DFT results

At the r²SCAN molecular dynamics level, the recoil ejection of HfBr from the surface of amorphous HfO2 (6.7 OH per nm²) after substitution of Br for OH at 1.7 per nm² (kick along the outward normal to the group HfBr as a whole, which has 5 Hf-O bonds to the surface and whose Hf lies 2.58 Å below the highest atom, 1.19 nm² cell at 0 K, one trajectory after a recoil of 16.45 eV, the departing fragment being the kicked atoms with any ligands that hung on them, less any that have broken away) (remark: may be off, as the trajectory didn't conserve energy well; a learned potential made the glass) shows an upward displacement of the departing fragment at t = 172.28 fs of 3.51 Å, an upward displacement of the departing fragment at t = 223.28 fs of 4.01 Å, an upward displacement of the departing fragment at t = 271.28 fs of 4.50 Å and an upward displacement of the departing fragment at t = 323.1 fs of 5.00 Å.